DFT results

CH₃C(CH)CH₃_ads on ruthenium (0001); rev-vdW-DF2; Bader charge on the adsorbate (net): -0.42 e; Δφ on adsorption at 1.02 nm² per adsorbate: -0.68 eV; highest harmonic vibrational frequency of the adsorbate: 2993 cm⁻¹
MgO in the rock-salt structure with Be occupying 6 of the 16 Mg sites in the cell, lowest-energy config. found, stress = 0, SG P1, pseudocubic a ≤ b ≤ c; PBEsol on r²SCAN+rVV10 geometries (remark: not checked against measurements; the rock-salt cell is probably only metastable; the rock-salt cell is far from its ideal form); mean Born effective charge Z*_aa of Be: 1.85 e; average Be Born charge Z* parallel to b: 1.83 e; mean Z*_cc(Be): 1.76 e; mean Born effective charge Z*_aa of Mg: 1.81 e; average Mg Born charge Z* parallel to b: 1.82 e; mean Z*_cc(Mg): 2.07 e
conversion of H₃PO₄ and Al(OH)₂(SbH₂)(H₂O) to P(O)(OH)₂(OAl(OH)₂(H₂O)) and SbH₃ in aqueous medium, pure water as a continuum only, non-dissociated solutes at 1 mol/L; DLPNO-CCSD(T)/CBS//B3LYP-D4 plus ωB97M-V/SMD solvation (remark: checked against only a few measurements); change in Gibbs energy on reaction at 25 °C: -123.0 kJ/mol
Mg-doped tetragonal (P42/nmc) HfO₂ with Mg on 3.12% of cation sites and compensating vacancies on 1.56% of O sites, epitaxially strained to the (111) plane of the polar phase at 0% biaxial strain, in its own lowest-energy orientation, single Hf₃₁MgO₆₃ SQS; r2SCAN (remark: not checked against measurements; the tetragonal cell is distorted, and is tetragonal only on average); computed bandgap (counting any defect levels): 4.87 eV
the gas-phase dissociative electron attachment e⁻ + PtF4 → PtF3 + F⁻; PBE0-D3(BJ)//ωB97X-D3(BJ) (remark: not checked against measurements); minimum energy thermochemically required for the reaction at 0 K: -0.16 eV
HfSi₂ (space group Cmcm, No. 63), Hf_Si-V_Si pair; PBEsol (remark: the same calculation in r2SCAN missed its lab check on diffusion in compounds); effective defect formation energy in the stoichiometric compound at 300 °C: 3.85 eV
m-HfO₂, Mg substitutional on Hf adjacent to a F substitutional on O (MgHf–FO), charge -1, on the O site with 3 Hf at 2.04 to 2.14 Å, atom: Hf with 6 O at 2.03 to 2.22 Å and 1 F at 2.13 Å, 2.1 Å from the defect; r2SCAN; net Bader charge on Hf in the ground state: 2.65 e; shift in the QTAIM atomic charge of Hf from its value in the defect-free crystal: 0.00 e
gaseous RuOF, name: fluorooxoruthenium; PBE0-D3(BJ)//ωB97X-D3(BJ) (remark: not checked against measurements; a ground state's spin is unsure); vertical ionisation energy (VIE): 9.29 eV; adiabatic ionization energy (AIE): 9.16 eV; vertical EA: 1.81 eV; electron affinity E(optimized neutral) − E(optimized anion): 2.14 eV; vertical electron detachment energy of the anion: 2.78 eV
the aqueous equilibrium [Ti(OH)4(H2O)2] + HCO3⁻ + H⁺ ⇌ [Ti(HCO3)(OH)3(H2O)2] + H2O, ligand, in any protonation state: carbonate; r²SCAN-D4/SMD//B3LYP-D4 with 12 explicit outer waters (remark: not checked against measurements, and ωB97M-V/SMD's mean absolute error on binding constants is 1.8 log units); logarithmic equilibrium constant log K at 25 °C: 8.9
an isolated pair of neutral K and Rb atoms, lowest electronic state found, relative to the separate atoms; scalar-relativistic CCSD(T) (remark: not checked against measurements); interatomic potential energy U(r) at r = 1.5 Å: 27.71 eV; interatomic potential energy U(r) at r = 1.6 Å: 20.25 eV; interatomic potential energy U(r) at r = 1.8 Å: 10.74 eV; interatomic potential energy U(r) at r = 2 Å: 5.652 eV; interatomic potential energy U(r) at r = 2.2 Å: 2.976 eV; interatomic potential energy U(r) at r = 2.4 Å: 1.565 eV
β-Si3N4(0001) with 6.0 NH2 and 6.0 NH per nm², band of the scissor of NH2 bonded to two Si (one mode per cell) at the reacting site before the step N-MoF5* + N2H4 → N-MoF4(NHNH2)* + HF (earlier: MoF6 binds at N-H and loses F as HF; one surface proton had also moved), 1.5 nm² cell; PBEsol (remark: such values missed their lab check in r2SCAN+rVV10); harm. freq.: 1530 cm⁻¹
amorphous mixed oxide of indium, gallium and zinc in the atomic proportions 2:3:1, O atom (neighbours Ga at 1.87 Å (which has 3 O), Ga at 1.89 Å (4 O), Ga at 1.91 Å (4 O); 3.02 Å from the defect) at an O vacancy (charge +1; the missing O was bonded to 1 In and 2 Ga; nearest metals Ga at 1.7 Å, In at 2.1 Å, Ga at 2.6 Å, Ga at 2.6 Å and Ga at 3.4 Å); LAK on r²SCAN geometries (remark: a learned potential made the glass; this form is never the stable one in HSE06); integrated s spin density within the atom's PAW sphere: 0.006 electrons; atomic p spin population (PAW sphere): 0.035 electrons
S-covered RuAl(110) at a coverage of 12.0 S atoms/nm², starting from the clean surface, A = 1.00 nm² per surface cell; r²SCAN+rVV10 (remark: a rebuilt layer, which a real surface needn't reach; from a provisional projection; r2SCAN+rVV10's magnetism here may be an artefact); ICOHP(S-Al), mean for added S bonded to 2 Al: -6.56 eV; ICOBI-derived mean bond order of S–Al bonds formed by added S having 2 Al in the first coordination shell: 0.95
cubic AlP, C substitutional on Al (CAl); r²SCAN with HSE06 band edges (remark: a further charge may be stable; this method missed its lab check); most positive stable charge state: 1 e; lowest stable defect charge state: 0.00 e
an isolated pair of neutral Ag and Cd atoms, lowest electronic state found, head-on collision, by centre-of-mass energy; scalar-relativistic LDA (remark: not checked against measurements); turning-point distance for a collision energy of 1 eV: 2.066 Å; turning-point distance for a collision energy of 3 eV: 1.933 Å; turning-point distance for a collision energy of 10 eV: 1.722 Å; turning-point distance for a collision energy of 30 eV: 1.492 Å; turning-point distance for a collision energy of 100 eV: 1.217 Å; turning-point distance for a collision energy of 300 eV: 0.957 Å
hydrolytic Si–O bond scission in water for the SiH(OSiH₃)₂–OSiH₃ cluster model of hydrogen silsesquioxane (HSQ), 3 additional explicit water molecules, pure water, associative mechanism; r²SCAN-D4/SMD//B3LYP-D4 (remark: this method missed its lab check; in ωB97M-V/SMD it lies below a neighboring minimum, so is no barrier from that side); G_rel of the 2nd TS (H transfer, 25 °C, reference: reactants at infinite separation): 65.4 kJ/mol; Gibbs free energy of TS3 (Si-O bond cleavage and H transfer) relative to the separated reactants at 25 °C: 67.4 kJ/mol
α-quartz SiO₂ (space group P3₂21, No. 154), H interstitial defect adjacent to a P substitutional on Si (Hᵢ–P_Si), charge 0, atom: O with 1 Si at 1.61 Å and 1 P at 1.67 Å, 1.7 Å from the defect; HSE06 ΔSCF on r²SCAN geometries (remark: such values missed their lab check); O 1s binding energy shift with respect to the pristine bulk: -0.55 eV
amorphous InGaZnO4 of low density (5.24 g/cm³), In atom (neighbours O at 2.03, 2.05, 2.08, 2.11 and 2.54 Å; nearest metal Zn at 3.05 Å; 3.33 Å from the defect) at an O vacancy (charge +1; the missing O was bonded to 3 In and 1 Zn; nearest metals In at 1.6 Å, In at 2.0 Å, In at 2.8 Å, Zn at 2.8 Å and Zn at 3.3 Å); HSE06 on r²SCAN geometries (remark: a learned potential made the glass; this form is never the stable one in HSE06); integrated s spin density within the atom's PAW sphere: 0.002 electrons; atomic p spin population (PAW sphere): 0.001 electrons; d-projected spin population within the atomic PAW sphere: 0.001 electrons
AlH₃(ads) → AlH₂(ads) + H(ads) on Al-terminated Al₃Ta(110); rev-vdW-DF2; r(Al···H) of the scissile bond in the transition structure: 2.68 Å; absolute value of the transition-state imaginary frequency, frozen slab: 376 cm⁻¹; net Bader charge of the adsorbate at the transition state: -1.04 e; E_ZPE(TS) − E_ZPE(IS): -0.08 eV
180° domain wall of (010) orientation in ZrO₂ in its polar orthorhombic Pca2_1 structure, with the tetragonal pattern reversed and the polar layers in register, which is locally Pbca, strained across the polar axis by 0% along a and -1.5% along b; PBEsol (remark: not checked against measurements); ΔP across the wall (O staying in its cation tetrahedron): 114.6 μC cm⁻²
solid CH8BN (SMILES [BH3-][NH2+]C), molecular solid, space group: Pnma, formula units per primitive cell: 4; rev-vdW-DF2; D_calc: 0.866 g/cm^3; shortest unit-cell edge: 4.907 Å; intermediate unit cell dimension: 6.425 Å; greatest of the three unit-cell edge lengths: 10.918 Å; lowest optical phonon frequency at Γ: 59 cm⁻¹
dissociation of adsorbed MoOI₂ into adsorbed MoOI and I on Mo(110); rev-vdW-DF2; r(Mo···I) of the scissile bond in the transition structure: 3.69 Å; absolute value of the transition-state imaginary frequency, frozen slab: 34 cm⁻¹; net Bader charge of the adsorbate at the transition state: -1.56 e; E_ZPE(TS) − E_ZPE(IS): 0.00 eV
initially bare Si(100), with buckled dimers (p(2×2)), after adsorbing 6.8 Cl per nm², 1.18 nm² cell; r²SCAN+rVV10; number of broken back bonds per cell: 0.0
MoSi₂ (space group I4/mmm, No. 139), Cu substitutional on Mo (CuMo); PBEsol + defect scattering theory (remark: not checked against measurements; only the initial slope, as a whole at.% may add far less); orientationally averaged specific residual resistivity (dilute limit): 111 μΩ cm per at.%